Crystal, Case, Method, Remark, Result
short-circuited CoSi2(001)/Hf0.5Zr0.5O2(001)/CoSi2(001) capacitor with a ferroelectric Pca2_1 film and Si-terminated electrodes, "t = 8 cation layers, ordered alloy, fluorite CoSi2 strain-matched to the film, abrupt monodomain model, P = 0 for cubic fluorite", self-consistent HSE06 on r2SCAN+rVV10 geometries, not checked against measurements; the electrode is strained by up to 5.1%; a hybrid is unreliable in the metal, out-of-plane E-field in the film (negative if depolarizing) -0.3 MV/cm
(001)-oriented polar orthorhombic Hf0.5Zr0.5O2 film (space group Pca2_1) between two short-circuited IrAl(110) electrodes, "8-cation-plane slab with ordered cations, IrAl in the CsCl structure epitaxially strained to the slab, atomically abrupt contacts, no domain walls, zero of polarization at cubic fluorite", RPBE on r2SCAN+rVV10 geometries, not checked against measurements, out-of-plane E-field in the film (negative if depolarizing) 1.6 MV/cm
t-KNbO3(001) (space group P4mm) between Ru-terminated RuAl(001) electrodes in short circuit, "16 cation planes, lower termination NbO2, upper termination KO, CsCl-structured RuAl electrodes epitaxially strained to the film, no intermixing, single domain, P toward the lower interface", RPBE on r2SCAN+rVV10 geometries, "not checked against measurements; the electrode is strained by up to 5.8%; sensitive to the k-mesh; carriers spilled into the film in r2SCAN+rVV10, so barriers and fields reflect a pinned band edge, not the interface", out-of-plane E-field in the film (negative if depolarizing) -1.6 MV/cm
a shorted capacitor of wurtzite AlN (0001) between Pt(111) electrodes, "8 cation planes thick, fcc Pt strained to fit the film, abrupt single-domain model, with 1 N removed and 1 O added for each outermost cation at its top interface, polarized toward the top interface", TASK on r2SCAN+rVV10 geometries, not checked against measurements; an electrode reconstructed, out-of-plane E-field in the film (negative if depolarizing) -17.4 MV/cm
ferroelectric Pca2_1 ZrO2(111) film sandwiched between Ru(0001) electrodes under short-circuit conditions, "6 cation planes thick, hcp Ru strained to fit the film, abrupt single-domain model, polarization counted from cubic fluorite, with 1 O removed for each outermost cation at its top interface, polarized away from the top interface", r2SCAN+rVV10, not checked against measurements, out-of-plane E-field in the film (negative if depolarizing) 2.7 MV/cm
a shorted capacitor of wurtzite Zn0.67Mg0.33O (0001) between Si-ended CoSi2(111) electrodes, "8 cation planes thick, ordered alloy with zigzag chains of the rarer cation, fluorite-type CoSi2 strained to fit the film, single domain", r2SCAN+rVV10, "not checked against measurements; an electrode reconstructed; an interface reacted; a band edge is near the Fermi level in r2SCAN+rVV10, so carriers may spill into the film", out-of-plane E-field in the film (negative if depolarizing) 2.4 MV/cm
ferroelectric Pca2_1 Hf0.5Zr0.5O2(111) film sandwiched between Ru(0001) electrodes under short-circuit conditions, "6 cation monolayers, chemically ordered alloy, epitaxially strained hcp Ru, ideal abrupt monodomain, nonpolar reference cubic fluorite, Al substituted for the electrode metal in the plane next to the film at the top interface, P pointing toward the bottom, away from the top interface", LDA on r2SCAN+rVV10 geometries, not checked against measurements, out-of-plane E-field in the film (negative if depolarizing) 5.6 MV/cm
short-circuited TiN(111)/Hf0.5Zr0.5O2(001)/TiN(111) capacitor with N-terminated electrodes and monoclinic P21/c Hf0.5Zr0.5O2, "8 cation planes thick, ordered alloy, clamped to the polar phase's lattice, twofold axis a along the polar phase's long axis, rock-salt TiN strained to fit the film, abrupt single-domain model", RPBE on r2SCAN+rVV10 geometries, not checked against measurements; an electrode reconstructed, magnitude of the out-of-plane electric field in the film 0.6 MV/cm